Compound & Case & Functional & Remark & Thickness-mode electromechanical coupling coefficient kt² [%] \\
\hline
wurtzite ZnO with Mg on 66.7% of the cation sites & (0001) film at +1% biaxial strain, one quasi-random Mg32Zn16O48 cell & r2SCAN+rVV10 & not checked against measurements & 28.7 \\
wurtzite ZnO doped with 66.7% Mg on the cation sites & unstressed, disorder represented by a single Mg32Zn16O48 quasirandom cell & r2SCAN+rVV10 & not checked against measurements & 20.5 \\
wz-AlN:B,Lu with 4.17% B and 4.17% Lu as percentages of all cation sites & unstressed, disorder represented by a single Al44B2Lu2N48 quasirandom cell & LDA & the same calculation in r2SCAN+rVV10 missed its lab check & 8.0 \\
wurtzite Al0.75Sc0.25N doped with 8.33% La on the cation sites & (0001)-oriented film at +2% biaxial strain, single Al32Sc12La4N48 special quasirandom structure & LDA & the same calculation in r2SCAN+rVV10 missed its lab check & 26.1 \\
wurtzite ZnO doped with 33.3% Mg on the cation sites & (0001)-oriented film at -3% biaxial strain, single Zn32Mg16O48 special quasirandom structure & PBEsol & not checked against measurements & 4.9 \\
wurtzite Al0.83Sc0.17N with La on 8.33% of the cation sites & stress-free, one quasi-random Al36Sc8La4N48 cell & PBEsol & the same calculation in r2SCAN+rVV10 missed its lab check & 14.1 \\
wurtzite GaN with Gd on 8.33% of the cation sites & stress-free, one quasi-random Ga44Gd4N48 cell & HSE06 & not checked against measurements & 3.0 \\
wz-ZnO:Na,Al with 8.33% Na and 8.33% Al as percentages of all cation sites & unstressed, disorder represented by a single Zn40Na4Al4O48 quasirandom cell & PBEsol & not checked against measurements & 8.3 \\
wurtzite Al0.83Sc0.17N doped with 16.7% Lu on the cation sites & unstressed, disorder represented by a single Al32Sc8Lu8N48 quasirandom cell & HSE06 & the same calculation in r2SCAN+rVV10 missed its lab check & 17.9 \\
wz-AlN:Be,Sn with 8.33% Be and 8.33% Sn as percentages of all cation sites & unstressed, disorder represented by a single Al40Be4Sn4N48 quasirandom cell & r2SCAN & the same calculation in r2SCAN+rVV10 missed its lab check & 6.8 \\
wz-AlN:Mg,Ta with 8.33% Mg and 4.17% Ta as percentages of all cation sites & unstressed, disorder represented by a single Al42Mg4Ta2N48 quasirandom cell & PBEsol & the same calculation in r2SCAN+rVV10 missed its lab check & 10.2 \\
wurtzite GaN doped with 33.3% In on the cation sites & (0001)-oriented film at +3% biaxial strain, single Ga32In16N48 special quasirandom structure & r2SCAN & not checked against measurements & 5.8 \\
wurtzite Al0.83Sc0.17N doped with 12.5% Y on the cation sites & unstressed, disorder represented by a single Al34Sc8Y6N48 quasirandom cell & r2SCAN & the same calculation in r2SCAN+rVV10 missed its lab check & 15.5 \\
wz-Al0.75Sc0.25N:Mg,Ti with 8.33% Mg and 8.33% Ti as percentages of all cation sites & unstressed, disorder represented by a single Al28Sc12Ti4Mg4N48 quasirandom cell & r2SCAN+rVV10 & this method missed its lab check & 21.3 \\
wurtzite AlN with In on 16.7% of the cation sites & (0001) film at +3% biaxial strain, one quasi-random Al40In8N48 cell & r2SCAN & the same calculation in r2SCAN+rVV10 missed its lab check & 11.9 \\
wurtzite GaN doped with 8.33% Lu on the cation sites & (0001)-oriented film at +2% biaxial strain, single Ga44Lu4N48 special quasirandom structure & PBEsol & not checked against measurements & 5.5 \\
wurtzite ZnO with 6.25% uncompensated vacancies on the oxygen sublattice & no external stress, supercell composition Zn48O45 & r2SCAN & not checked against measurements & 6.4 \\
w-GaN with 50% Sc on the cation sublattice, ordered as complete columns parallel to c & no external stress, supercell composition Ga24Sc24N48 & LDA & not checked against measurements & 22.2 \\
wz-AlN:Mg,Si with 8.33% Mg and 8.33% Si as percentages of all cation sites & unstressed, disorder represented by a single Al40Mg4Si4N48 quasirandom cell & PBEsol & the same calculation in r2SCAN+rVV10 missed its lab check & 7.7 \\
wurtzite Ga0.75Sc0.25N with La on 4.17% of the cation sites & stress-free, one quasi-random Ga34Sc12La2N48 cell & r2SCAN & not checked against measurements & 7.3 \\
wurtzite GaN doped with 8.33% Gd on the cation sites & (0001)-oriented film at 0% biaxial strain, single Ga44Gd4N48 special quasirandom structure & PBEsol & not checked against measurements & 3.0 \\
wz-AlN:Zn,Zr with 8.33% Zn and 8.33% Zr as percentages of all cation sites & unstressed, disorder represented by a single Al40Zn4Zr4N48 quasirandom cell & HSE06 & the same calculation in r2SCAN+rVV10 missed its lab check & 8.7 \\
wurtzite AlN doped with 16.7% Gd on the cation sites & (0001)-oriented film at +1% biaxial strain, single Al40Gd8N48 special quasirandom structure & LDA & the same calculation in r2SCAN+rVV10 missed its lab check & 11.8 \\
wz-GaN:Mg,Ge with 4.17% Mg and 4.17% Ge as percentages of all cation sites & unstressed, disorder represented by a single Ga44Mg2Ge2N48 quasirandom cell & r2SCAN & not checked against measurements & 1.5 \\